Calculated properties

At the transition-state theory with Eckart tunneling on PW6B95-D3(BJ)//ωB97X-D3(BJ) level, the gas-phase abstraction RhCl(CO)2 + CH3 → Rh(CO)2 + CH3Cl (remark: not checked against measurements; the pair may be trapped as a complex) shows a log10 k_HPL at 100 °C (k in cm³/molecule/s) of -16.5, a log10 k_HPL at 200 °C (k in cm³/molecule/s) of -15.9, a log10 k_HPL at 300 °C (k in cm³/molecule/s) of -15.4 and a log10 k_HPL at 400 °C (k in cm³/molecule/s) of -15.1.
At the hybrid DFT (HSE06) level, V_O with 2 added H near the a-HfO2/a-InGa3Zn2O8 interface (0.1 angstroms inside the HfO2 (amorphous) from interface 2) (remark: one site in one model; one charge is only metastable; the glass itself may hold the carrier; the passivant doesn't stay bonded at the defect; includes a wider rearrangement of the stack; this method missed its lab check) shows a +4/+2 CTL referenced to the VBM of amorphous InGa3Zn2O8 of 2.91 eV.
At the ωB97M-V//ωB97X-D3(BJ) level, gaseous Ir(OH) (name: hydroxoiridium) (remark: not checked against measurements; not a one-electron transition, so may not be a spectrum's first strong band) shows a first vertical ionization energy of 8.76 eV and a VEA of 1.16 eV.
At the DFT (r2SCAN) level, wurtzite GaN with 8.33% Zn and 8.33% Si on the cation sublattice ((0001) film, equibiaxial strain +2%, one SQS realization, cell contents Ga40Zn4Si4N48) (remark: not checked against measurements) shows a longitudinal acoustic velocity along c (open circuit) of 7.92 km s⁻¹.
According to r2SCAN+rVV10, a shorted capacitor of polar (Pca21) Hf0.5Zr0.5O2 (001) between W(110) electrodes (8 cation planes thick, ordered alloy, bcc W strained to fit the film, abrupt single-domain model, polarization counted from cubic fluorite, with 1/6 O added for each outermost cation at its top interface, polarized away from the top interface) (remark: not checked against measurements) has an out-of-plane polarization at the film center normalized to the bulk value of 108 %.
According to PBEsol on r2SCAN geometries, an extra Cu atom in low-density amorphous SiO2 (net charge +2, Fermi energy at midgap, cell average over ground-state sites) (remark: not checked against measurements; the glass is a bond-switching model) has an incorporation energy with respect to bulk Cu of 5.44 eV and a dissolution energy with respect to a free Cu atom of 1.36 eV.
At the harmonic transition-state theory on r2SCAN+rVV10//rev-vdW-DF2 level, the decomposition of Si3H8* to SiH3SiH2* + SiH3* on the Si-terminated (10-11) facet of hexagonal-phase MoSi2 (remark: the same calculation in rev-vdW-DF2 missed its lab check on barriers; a lower path, on which other bonds change too, may exist; further bonds break past the saddle) shows a log₁₀ of the forward rate constant kf (s⁻¹) at 200 °C of 0.5, a log₁₀ of the forward rate constant kf (s⁻¹) at 300 °C of 2.4, a log₁₀ of the forward rate constant kf (s⁻¹) at 400 °C of 3.7 and a log10 of the reaction probability per gas-surface collision at 300 °C of -9.9.
According to LAK on r2SCAN geometries, an O atom (of a hydroxyl; neighbours In at 2.26 Å (which has 6 O), In at 2.28 Å (5 O), In at 2.33 Å (6 O); H at 0.980 Å; 0.98 Å from the defect) at interstitial H (charge +1; as a hydroxyl; nearest metals In at 2.7 Å, In at 2.7 Å, Ga at 2.8 Å, In at 2.8 Å and In at 2.9 Å) in non-crystalline In-Ga oxide of metal composition In:Ga = 1:1 (remark: such values missed their lab check; a learned potential made the glass; includes a lasting rearrangement of the glass) has a NQCC C_Q for ¹⁷O of -5.57 MHz and an electric field gradient asymmetry parameter of 0.23.